Calculated properties

hexagonal La₂O₃ [No. 164], C_O defect, net spin 1 μB at charge +5 and 0 μB at charge +4, in a metastable form at charge +5 | HSE06 + one-dimensional multiphonon theory (remark: it has rearranged away from the named sites; one charge is never the lowest (negative U); an unsure charge correction; the host also self-traps holes; other routes probably dominate; the repulsion is overstated; such values missed their lab check badly, and real capture can be far faster) | direct multiphonon capture cross-section at 300 K (hole capture at charge +4) 4.8e-24 cm² | direct multiphonon capture cross-section at 450 K (hole capture at charge +4) 1.1e-22 cm² | direct multiphonon capture coefficient at 300 K (hole capture at charge +4) 3.7e-17 cm³/s | activation energy of the capture cross-section near 300 K (hole capture at charge +4) 0.22 eV
beta-Si3N4 [P63/m], interstitial H next to interstitial H, net spin 1 μB at charge -1 and 0 μB at charge -2, in a metastable form at charge -1 | r2SCAN + one-dimensional multiphonon theory with HSE06 coupling (remark: one charge is never the lowest (negative U); the pair isn't bound at some charges; from an extrapolated curve; other routes probably dominate; such values missed their lab check badly, and real capture can be far faster) | direct multiphonon capture cross-section at 300 K (hole capture at charge -2) 3.7e-18 cm²
c-Si, Al_Si-Cᵢ, net spin 1 μB at charge 0 and 0 μB at charge -1, in a metastable form at charge 0 | HSE06 + one-dimensional multiphonon theory (remark: from an extrapolated curve; other routes probably dominate; such values missed their lab check badly, and real capture can be far faster) | direct multiphonon capture cross-section at 300 K (hole capture at charge -1) 5.4e-21 cm² | direct multiphonon capture cross-section at 150 K (hole capture at charge -1) 4.6e-22 cm² | direct multiphonon capture cross-section at 450 K (hole capture at charge -1) 4.9e-20 cm² | direct multiphonon capture coefficient at 300 K (hole capture at charge -1) 8.4e-14 cm³/s | activation energy of the capture cross-section near 300 K (hole capture at charge -1) 0.13 eV
ZrSiO4 [I41/amd], vacancy of Si, net spin 1 μB at charge -1 and 0 μB at charge -2, in a metastable form at charge -1 | HISS + one-dimensional multiphonon theory with HSE06 coupling (remark: one charge is never the lowest (negative U); from an extrapolated curve; other routes probably dominate; depends on where the coupling is taken; such values missed their lab check badly, and real capture can be far faster) | direct multiphonon capture cross-section at 300 K (hole capture at charge -2) 1.8e-18 cm²